| Crystal | Case | Method | Remark | Change in standard Gibbs free energy at 25 °C [kJ/mol] |
|---|---|---|---|---|
| aqueous conversion of [Zn(C4H4O4)(H2O)5] (octahedral, singlet, ligand bound by 1 carboxyl O) to [Zn(C4H4O4)(H2O)4] (octahedral, singlet, ligand bound by 2 carboxyl O) | balanced by liquid water; ligand, in any protonation state: succinate | ωB97M-V/SMD//B3LYP-D4 with no outer waters | not checked against measurements | -3.5 |
| the aqueous conversion of [Sc(SO4)(H2O)5]⁺ (pentagonal bipyramidal, singlet, ligand bound by 2 sulfuryl O) to [Sc(SO4)(H2O)6]⁺ (capped trigonal prismatic, singlet, ligand bound by 1 sulfuryl O) | balanced by liquid water; ligand, in any protonation state: sulfate | r2SCAN-D4/SMD//B3LYP-D4 with no outer waters | not checked against measurements | 12.5 |
| aqueous conversion of [Cu(C2H6O7P2)(H2O)3] (square pyramidal, doublet, ligand bound by 2 phosphoryl O, protonated at alcohol O and phosphoryl O ×2) to [Cu(C2H6O7P2)(H2O)4] (octahedral, doublet, ligand bound by 2 phosphoryl O, protonated at alcohol O and phosphoryl O ×2) | balanced by liquid water; ligand, in any protonation state: 1-hydroxyethane-1,1-diphosphonate | r2SCAN-D4/SMD//B3LYP-D4 with no outer waters | not checked against measurements | 5.4 |
| aqueous conversion of [Co(S2O3)(H2O)5] (octahedral, quartet, ligand bound by 1 S) to [Co(S2O3)(H2O)3] (trigonal bipyramidal, quartet, ligand bound by 1 S and 1 sulfuryl O) | balanced by liquid water; ligand, in any protonation state: thiosulfate | ωB97M-V/SMD//B3LYP-D4 with no outer waters | not checked against measurements | 6.6 |
| aqueous conversion of [Bi(C5H7O2)(H2O)6]²⁺ (square antiprismatic, singlet, ligand bound by 2 carbonyl O) to [Bi(C5H7O2)(H2O)5]²⁺ (pentagonal bipyramidal, singlet, ligand bound by 2 carbonyl O) | balanced by liquid water; ligand, in any protonation state: acetylacetonate | PBE0-D3(BJ)/SMD//B3LYP-D4 with no outer waters | not checked against measurements | -4.1 |
| conversion of singlet distorted octahedral [NbOF2(OH)(H2O)2] to singlet trigonal bipyramidal [NbOF2(OH)(H2O)] in aqueous solution | balanced by liquid water | r2SCAN-D4/SMD//B3LYP-D4 with no outer waters | not checked against measurements | 18.4 |
| the aqueous conversion of [Cu(C3H4N2)2]⁺ (linear, singlet, ligand bound by 2 ring N, protonated at ring N ×2) to [Cu(C3H4N2)2(H2O)]⁺ (T-shaped, singlet, ligand bound by 2 ring N, protonated at ring N ×2) | balanced by liquid water; ligand, in any protonation state: pyrazole | r2SCAN-D4/SMD//B3LYP-D4 with no outer waters | not checked against measurements | 5.2 |
| [InCl2(H2O)4]⁺(aq) → [InCl2(H2O)3]⁺(aq) step (octahedral → TBP, both in the singlet state) | balanced by liquid water | LC-ωPBE-D3(BJ)/SMD//B3LYP-D4 with no outer waters | not checked against measurements | 18.3 |